- MgCu2I4 (#121): r2SCAN meta-GGA GH 10.56 GPa, Hill-averaged Young's modulus 27.06 GPa, single-crystal elastic constant C11 31.35 GPa, single-crystal elastic constant C12 18.92 GPa, single-crystal elastic constant C13 15.34 GPa, single-crystal elastic constant C33 25.53 GPa
- HfPdSi (Pnma), (001) surface, 7.5 Å film: r2SCAN meta-GGA mean nearest-neighbor separation 2.554 angstrom, slab thickness between the outermost nuclei 6.100 angstrom, shortest interatomic distance d_min 2.459 angstrom